CuAl2 (copper dialuminide) (space group I4/mcm, #140), vacancy-mediated migration of vanadium, on Al's site, paired with a vacancy of Al by RPBE on r²SCAN geometries => local magnetic moment on V in the transition state 2.15 μ_B
the aqueous cleavage of the Cd-Se bond of Cd(OH)(H2O)2-SeH (a cluster model of CdSe) by HCl, 3 further explicit waters, etchant at 1 mol/L, its parts already together, a path on which the metal first binds the new group by ωB97M-V/SMD//B3LYP-D4 (remark: this method missed its lab check; the metal has fewer neighbors than in many solids, so may react far more easily than its film; the metal may hold too few waters; ωB97M-V's barriers on metals are below measured ones) => largest free energy barrier at 25 °C measured from the reactants or any preceding minimum 47.8 kJ/mol, log10 of the pseudo-first-order Eyring rate constant per bond in s⁻¹ at 25 °C and 1 mol/L preassociated etchant 4.4
zircon-type ZrSiO4, V_{O}–V_{O}, charge +1, spin 1/2, about C2v symmetry, nucleus: O with 1 Si at 1.65 Å and 2 Zr at 2.12 to 2.25 Å, 3.85 Å from the atom with the most spin, mean of 2 alike by HSE06 => ¹⁷O HFC principal value Aii (lowest in magnitude) 0.31 MHz, intermediate-magnitude principal value of the ¹⁷O hyperfine tensor 0.84 MHz, ¹⁷O principal hyperfine coupling constant (largest in magnitude) -3.62 MHz, A_iso^core(¹⁷O) 0.18 MHz
W (tungsten) (space group Im-3m, #229), point defect Hf_{W} by PBEsol on r²SCAN geometries (remark: not checked against measurements) => heat of solution of Hf from bulk hafnium -0.24 eV
wurtzite gallium nitride, S_{N}–V_{Ga}, charge +1, spin 3/2, about C3v symmetry, nucleus: N with 3 Ga at 1.93 to 1.94 Å, with the most spin, mean of 3 alike by HSE06 (remark: the ground state is unsure) => ¹⁴N principal hyperfine coupling constant (smallest in magnitude) -0.76 MHz, intermediate-magnitude principal value of the ¹⁴N hyperfine tensor -0.76 MHz, A(¹⁴N) principal value (largest in magnitude) 38.1 MHz, core-polarization contribution to the ¹⁴N isotropic hyperfine coupling constant -13.2 MHz
Si2N2O (disilicon dinitride oxide) (space group Cmc21, #36), sinoite structure, axes c < b < a, in shear on (001) along [010], other stresses relaxed by r2SCAN (remark: on a k-mesh that may miss the band edges) => calculated bandgap under a shear strain of 0% 5.64 eV, calculated bandgap under a shear strain of 1.4% 5.64 eV, calculated bandgap under a shear strain of 3.5% 5.61 eV, calculated bandgap under a shear strain of 7% 5.52 eV, calculated bandgap under a shear strain of 10.5% 5.22 eV, calculated bandgap under a shear strain of 14% 4.74 eV
reaction cyclo[C(CH2CH3)(Si)CHCHCHCH]* → (EtCp)* + Si* on Co/Si-terminated CoSi2(110) by RPBE//rev-vdW-DF2 => energy barrier for the surface reaction from the adsorbed initial state 0.78 eV
bare cubic TaN(100), distorted, surface Ta atom (bonded to 5 N, and to N of the adsorbate; 0.6 Å below the adsorbate-free surface's top heavy atom; one of 2 alike) beside intact adsorbed SiH2(NHtBu)2, coverage 0.65 per nm² by r²SCAN on r²SCAN+rVV10 geometries (remark: the thin slab distorts; the surface is metastable, as it has a lower form) => ground-state Bader charge of Ta 1.74 e, final-state Bader charge of Ta, including the core-hole charge 1.25 e, max–min spread in initial-state Ta 4f7/2 chemical shifts among like atoms 0.17 eV
SiH2I2 adsorbed on Ge(100)-(2×1), with one OH and one H on each dimer, and every OH on the same side of the row, coverage 0.78 per nm², reacted: split into SiO2H3I (with H2O2 from the surface, unbound), H (on Ge) and I (on Ge), 1 Si-H and 1 I-Si bonds opened by rev-vdW-DF2//r²SCAN+rVV10 (remark: not checked against measurements; other products may be lower) => reactive adsorption energy from the gas (negative if exothermic) -2.58 eV
gaseous AlMe2(AsH3), name: (arsine)dimethylaluminium by ωB97M-V//ωB97X-D3(BJ) (remark: not checked against measurements) => AEA to a weakly bound anionic complex of fragments 0.83 eV, VDE of the anion (dissociated into weakly bound fragments) 1.29 eV
bare monoclinic HfO2(-111), reaction BCl3 → BCl2* + Cl* (dissociative adsorption), 1.31 nm² cell by transition-state theory on rev-vdW-DF2//r²SCAN+rVV10 (remark: r2SCAN+rVV10 missed its lab check on barriers) => common logarithm of the rate coefficient in s⁻¹ for reaction from the adsorbed state at T = 100 °C 10.7, common logarithm of the rate coefficient in s⁻¹ for reaction from the adsorbed state at T = 200 °C 11.2, common logarithm of the rate coefficient in s⁻¹ for reaction from the adsorbed state at T = 300 °C 11.5, common logarithm of the rate coefficient in s⁻¹ for reaction from the adsorbed state at T = 400 °C 11.7
vitreous MgAl2O4, reaction Mg-O + HF → Mg-F + H-O of one molecule with one Mg-O bond, at one 2.01 Å bond picked for a low transition state, with the attacked Mg bonded to 5 O, and the leaving O to 2 Al and 1 Mg at angles of 98° and 151° to the bond by r²SCAN on r²SCAN+rVV10 geometries (remark: barely checked against measurements; a learned potential made the glass; other bonds change too; probably about 0.2 eV too low, to judge by coupled cluster on molecules; the search is unsure in glasses with a metal; includes the molecule's move from another atom, where it may react more easily; the attacked bond doesn't fully break) => activation barrier ΔE‡ referenced to the molecule's most stable precursor state at the bond 0.12 eV
reaction Ru(Me-amd)2(CO)2* → Ru(Me-amd)(CO)2* + Me-amd* on Ru(0001) precovered with 13.2 Al per nm², 1.59 nm² cell, Me-amd: N,N'-dimethylacetamidinate by RPBE//rev-vdW-DF2 (remark: the surface itself rearranges; the search may have missed a lower arrangement of the layer; DFT didn't follow the whole path) => transition-state level on the energy profile, with the gas-phase reactant as zero 0.60 eV
amorphous-phase In2O3, In atom (bonded to 6 O; 2.90 Å from the defect) at two interstitial H from a split H2 (charge 0; as one H on metal and a hydroxyl; the metals nearest to either H are In at 1.7 Å, In at 2.7 Å, In at 2.8 Å, In at 2.9 Å and In at 3.2 Å) by r2SCAN (remark: such values missed their lab check, which had only other elements; a learned potential made the glass; includes a lasting rearrangement of the glass) => ¹¹⁵In NQCC (C_Q) 157 MHz, ηQ 0.74
amorphous In-Ga-Zn-O (In:Ga:Zn = 1:3:6), O atom (neighbours Ga at 1.94 Å (which has 4 O), Zn at 1.96 Å (4 O), Zn at 1.97 Å (4 O), Zn at 2.01 Å (3 O); 2.57 Å from the defect) at an O vacancy (charge +2; the missing O was bonded to 4 Zn; nearest metals Zn at 2.4 Å, Zn at 2.8 Å, Zn at 3.0 Å, Zn at 3.1 Å and Ga at 3.6 Å) by HSE06 ΔSCF on r²SCAN geometries (remark: not checked against measurements; a learned potential made the glass; includes a lasting rearrangement of the glass; without the cell's charged background, about 0.2 eV higher per unit of positive charge) => ΔBE(O 1s) relative to the O mean in the defect-free film 0.85 eV
hydrolysis of the Si–F bond of Si(OH)3-F in water, 6 further explicit waters, in pure water, associative path by ωB97M-V/C-PCM//B3LYP-D4 (remark: this method missed its lab check; the change with temperature is unreliable) => log10 of the Eyring rate constant per bond (s⁻¹) in pure water at 80 °C 0.4, log10 of the Eyring rate constant per bond (s⁻¹) in pure water at 160 °C 0.7
C-type yttrium oxide, Zr_{Y}–H_{i}, charge -1, spin 1/2, on the Y site with 6 O at a mean 2.28 Å, about C1 symmetry, nucleus: O with 1 Zr at 2.15 Å and 3 Y at 2.26 to 2.36 Å, 2.15 Å from the atom with the most spin by r²SCAN on HSE06 geometries (remark: in a test radical the isotropic part was over 25% off the all-electron value) => isotropic ¹⁷O HFCC -11.1 MHz, ¹⁷O anisotropic HFCC A_aniso (A∥ = A_iso + 2A_aniso) -4.06 MHz
amorphous In-Ga-Zn-O (In:Ga:Zn = 5:1:3), In atom (neighbours O at 2.09, 2.18, 2.27, 2.28 and 2.38 Å; H at 1.79 Å; nearest metal Zn at 2.95 Å; 1.79 Å from the defect) at an O vacancy with one H 3.0 Å away (charge -1; as H on metal; the missing O was bonded to 1 Ga and 2 Zn; the metals nearest to the vacant site are Ga at 1.6 Å, Zn at 1.7 Å, Zn at 2.0 Å, Zn at 3.0 Å and Zn at 3.2 Å) by HSE06 ΔSCF on r²SCAN geometries (remark: not checked against measurements; a learned potential made the glass; it may ionize in a larger cell; metals trap two of the electrons, and in HSE06 such forms are almost never as stable as charge +1; without the cell's charged background, about 0.2 eV higher per unit of positive charge) => ΔBE(In 3d) relative to the In mean in the defect-free film -0.48 eV
aqueous cleavage of the Ge-F bond of Ge(OH)3-F by F⁻, 3 further explicit waters, etchant at 1 mol/L, associative path by LC-ωPBE-D3(BJ)/SMD//B3LYP-D4 (remark: this method missed its lab check) => free energy of the pre-reaction complex with respect to the isolated reactants at 25 °C 12.3 kJ/mol, G(TS1) − G(separated reactants) for Ge–F formation at 25 °C 28.1 kJ/mol, Gibbs energy of the addition intermediate at 25 °C measured from the isolated reactants -9.1 kJ/mol, relative free energy of TS2 at 25 °C (Ge-F cleavage, separated reactants taken as zero) 25.3 kJ/mol, relative free energy of the product complex (PC) at 25 °C, with the sum of the isolated reactants set to zero 13.2 kJ/mol
substitutional aluminum (Al_Zr) near the interface in an amorphous ZrO2-on-Al2O3 stack, both layers amorphous, 4.7 Å into the amorphous ZrO2 from interface 1, at a site bonded to 6 O, Fermi level at the VBM of amorphous ZrO2, against fcc Al and hcp Zr by HSE06 (remark: one site in one model; a hybrid's energy for a metal is a doubtful reference; not checked against measurements) => E^f (q = 0) 4.52 eV, E^f (q = -1) 5.35 eV
short-circuited Cr(110)/Pca2_1-HfO2(001)/Cr(110) heterostructure, 8 cation planes thick, bcc Cr strained to fit the film, abrupt single-domain model, polarization counted from cubic fluorite, at the interface that the polarization points away from by r²SCAN+rVV10 (remark: not checked against measurements; the electrode is strained by up to 5.4%) => areal density of O(film)–Cr(electrode) contacts 22.9 per nm², shortest O(film)–Cr(electrode) distance 1.90 Å, average length of interfacial contacts between O atoms of the film and Cr atoms of the electrode 2.03 Å, areal density of Hf(film)–Cr(electrode) contacts 30.6 per nm², shortest Hf(film)–Cr(electrode) distance 2.86 Å, average length of interfacial contacts between Hf atoms of the film and Cr atoms of the electrode 3.27 Å
Al8SbAs7 (space group F-43m), B on Al's site, an ordered alloy, on the 16e site with 3 As + 1 Sb neighbours at a mean 2.49 Å by r2SCAN => Q_Bader(B), q = 0 0.13 e
monolayer ZrS2 supported by a polar CuInP2Se6 monolayer, √3×√3 on 1×1 cells, rotated by 30°, the polar layer strained to fit, as the polar layer's dipole switches from away from ZrS2 to toward it by r²SCAN+rVV10 (remark: not checked against measurements) => total-energy change per area, ΔE_tot/A -0.78 meV/Å², change in the electrostatic potential step ΔV (vacuum above minus vacuum below) 0.702 V, change in the ZrS2 valence band edge measured from the polar layer's valence band edge -0.314 eV, change in conduction band alignment (CBM of ZrS2 referenced to the polar layer's CBM) -0.331 eV, atom-averaged electrostatic potential shift, ZrS2 minus polar layer 0.332 V
IrAl (space group Pm-3m, #221), Mo on Al's site at the antiphase boundary on (110), with a shift of 1/2[1-11], after sliding sideways from the ideal structure by r2SCAN => Bader charge of Mo at the site nearest the fault plane 1.06 e, nearest-neighbor distance of Mo on the site nearest the fault plane 2.519 Å, Bader charge of Mo far from the fault 0.92 e, Mo nearest-neighbour distance far from the fault plane 2.642 Å, relaxation volume far from the fault 6.1 Å^3
amorphous In-Ga oxide (In:Ga = 3:1), O atom (bonded to 4 In; 2.86 Å from the defect) at interstitial H (charge -1; as H on metal; nearest metals In at 1.8 Å, In at 2.1 Å, In at 2.8 Å, In at 2.9 Å and In at 3.5 Å) by r2SCAN (remark: not checked against measurements; a learned potential made the glass; usually not the lowest form at this charge; without the cell's charged background, about 0.2 eV higher per unit of positive charge; with the core hole its sign may differ) => O 1s XPS binding energy shift (initial-state approximation) referenced to the mean of all O sites in the defect-free film 0.52 eV, initial-state O 1s core-level shift (CLS) from the same atom's binding energy in the pristine structure 0.05 eV
BN, recoiling B atom, hexagonal BN structure, bonded to 3 N, 192-atom cell at 0 K, at r2SCAN+rVV10's lattice, kicked about 3° off [10-10], 59° from pointing at a bonded neighbour, on a line that passes 0.1 Å from the N atom 2.9 Å ahead by r²SCAN molecular dynamics (remark: not checked against measurements; from the kinematics of one head-on collision with a free atom) => E_min of H ions to transfer Ed (any surviving defect) 207 eV, E_min of He ions to transfer Ed (any surviving defect) 81.8 eV, E_min of B ions to transfer Ed (any surviving defect) 64.5 eV, E_min of F ions to transfer Ed (any surviving defect) 69.8 eV, E_min of Ar ions to transfer Ed (any surviving defect) 96.2 eV, E_min of As ions to transfer Ed (any surviving defect) 146 eV
gaseous SnCl2(NEtMe), name: dichloro(ethylmethylamido)tin by binary-encounter-Bethe (BEB) theory on Hartree-Fock orbitals with an ωB97M-V threshold (remark: this method missed its lab check) => peak electron-impact total ionization cross section (TICS) 19.9 Å²
amorphous In-Ga-Zn-O (In:Ga:Zn = 1:2:1), In atom (with a share of the trapped electrons; neighbours O at 2.15, 2.17, 2.25 and 2.30 Å; nearest metal Ga at 2.76 Å; 2.13 Å from the defect) at an O vacancy with one H 3.9 Å away (charge -1; as H on metal; the missing O was bonded to 2 Ga and 1 Zn; the metals nearest to the vacant site are Ga at 1.3 Å, Ga at 2.1 Å, In at 2.1 Å, Ga at 3.3 Å and Ga at 3.4 Å) by LAK ΔSCF on r²SCAN geometries (remark: not checked against measurements; a learned potential made the glass; metals trap two of the electrons, and in HSE06 such forms are almost never as stable as charge +1; without the cell's charged background, about 0.2 eV higher per unit of positive charge) => ΔBE(In 3d) relative to the In mean in the defect-free film -0.35 eV
V2AlC (vanadium aluminum carbide) (space group P63/mmc, #194), vacancy-mediated migration of zirconium, on Al's site, paired with a vacancy of Al by r2SCAN (remark: not checked against measurements) => binding energy of the solute–vacancy pair (positive values mean binding) 0.03 eV
amorphous Ga-Zn oxide (Ga:Zn = 5:1), Ga atom (bonded to 4 O; 2.84 Å from the defect) at an O vacancy (charge +2; the missing O was bonded to 3 Ga and 1 Zn; nearest metals Ga at 1.9 Å, Ga at 2.3 Å, Zn at 2.5 Å, Ga at 2.8 Å and Ga at 3.0 Å) by LAK on r²SCAN geometries (remark: such values missed their lab check; a learned potential made the glass; includes a lasting rearrangement of the glass) => ⁷¹Ga C_Q 14.8 MHz
reaction Si2H6* + Cl* → SiH3SiH2* + HCl* on Si-terminated IrSi(011) (axes b < a < c) precovered with 8.9 Cl per nm², 1.57 nm² cell by harmonic transition-state theory on r²SCAN+rVV10//rev-vdW-DF2 (remark: the same calculation in rev-vdW-DF2 missed its lab check on clean surfaces' barriers) => log10 of the forward rate constant in s⁻¹ at 200 °C, per site at unit coverages -3.1, log10 of the forward rate constant in s⁻¹ at 300 °C, per site at unit coverages -0.6, log10 of the forward rate constant in s⁻¹ at 400 °C, per site at unit coverages 1.2, log10 of the reverse rate coefficient in s⁻¹ per surface site at 300 °C, for unit coverages of the reacting species -9.5
substitutional gallium (Ga_Hf) near the interface in an amorphous HfO2-on-InGa3Zn2O8 stack, both layers amorphous, 1.5 Å into the amorphous HfO2 from interface 2, at a site bonded to 6 O by HSE06 (remark: one site in one model; a metastable level; includes a wider rearrangement of the stack; involves a charge at which the stack's own anions bond to each other; this method missed its lab check; includes rebonding) => mass-weighted displacement ΔQ between charge states +1 and 0 18.4 amu^½ Å